{"compound": "a-InGaZnO4 at a low density of 5.53 g/cm³", "system": "O atom (bonded to 3 In and 1 Zn; 3.64 Å from the defect) at an O vacancy holding one H (charge +1; as H on metal; the missing O was bonded to 3 In and 1 Zn; nearest metals In at 1.8 Å, In at 2.5 Å, In at 2.8 Å, In at 2.9 Å and Zn at 3.0 Å)", "method": "r²SCAN", "remark": "such values missed their lab check; a learned potential made the glass", "nuclear quadrupole coupling constant C_Q of ¹⁷O [MHz]": 2.43, "quadrupole asymmetry parameter η": 0.25}
{"compound": "a-InGaZnO (In:Ga:Zn = 3:1:2)", "system": "O atom (bonded to 3 In and 1 Zn at 2.09 to 2.29 Å), defect-free, quenched sample 2", "method": "r²SCAN", "remark": "such values missed their lab check; a learned potential made the glass", "nuclear quadrupole coupling constant C_Q of ¹⁷O [MHz]": 4.10, "quadrupole asymmetry parameter η": 0.33}